Computed values

formula, space group, functional, remark, ΔH_mix relative to SrGaB2O6 (R-3) and SrGaB2S6 (R-3) [meV per atom]
SrGaB2S3O3, "P1, no. 1", GGA-PBEsol, doubtful: the cell and its end members may not have kept one structure, -55.22